At the r2SCAN+rVV10 level, the reaction O-Ga(NMe2)2* + H2O → O-Ga(NMe2)(OH)* + HNMe2 (co-reactant's ligand exchange; following O-H* + Ga(NMe2)3 → O-Ga(NMe2)2* + HNMe2; the grafted Ga is bonded to one O and one OH of the surface) on (101) surface of α-cristobalite SiO2 with 4.9 Q³ silanols per nm² (slab area 1.63 nm² per cell) shows a top of the slab's occupied states referenced to vacuum after the step once any gaseous product has left of -6.26 eV, a lowest unoccupied orbital energy of the slab on the vacuum scale after the step, once any gaseous product has left of -1.41 eV and a net change over the step in the simulation cell's out-of-plane dipole (positive outwards, initial surface to final surface, any gas-phase product removed) of -0.06 e Å. At the r2SCAN+rVV10 level, the etch step (*N)2SiCl2 + HCl(g) → (*N)SiCl3 + *NH (HCl breaking the Si-N back bond; once the site has reacted with 1 HCl; the site also has a dative bond to *NH2) on β-phase Si3N4 (0001) surface functionalized with chlorine at 6.0 atoms/nm² and NH at 6.0 groups/nm² (supercell cross-section 1.50 nm²) (remark: one edge is a state of the slab's back) shows a vacuum-aligned HOMO level of the starting slab of -6.60 eV and a LUMO level of the slab before the etch step (E_vac = 0) of -2.32 eV. According to r2SCAN+rVV10, the etch step (*Si)(*SiH)2Si(NH2) + HCl(g) → (*Si)(*SiH)SiCl(NH2) + *SiH2 (HCl breaking the Si-Si chain bond) on Si(110) with a single hydrogen atom chemisorbed on each first-layer silicon atom (supercell cross-section 1.25 nm²) (remark: its k-points omit Γ, so the gap may be too wide) has a vacuum-aligned HOMO level of the starting slab of -5.25 eV and a LUMO level of the slab before the etch step (E_vac = 0) of -3.18 eV.